LuCuSn (P63/mmc): calculated and measured properties

### Lattice constant c
| source | value | notes |
|---|---|---|
| r2SCAN | 7.192 Å | calculated |
| expt. | 7.093 Å | CaIn2 type |

### Lattice constant a
| source | value | notes |
|---|---|---|
| r2SCAN | 4.446 Å | calculated |
| expt. | 4.457 Å | CaIn2 type |